DFT results

Zr2GaC (P63/mmc), dilute Os solute by DFT-r2SCAN => Ga-site substitutional solution enthalpy of Os 1.10 eV, Ga-site substitutional solution enthalpy of Os at solute saturation 1.75 eV, change in supercell volume on replacing one gallium atom with osmium -3.9 Å^3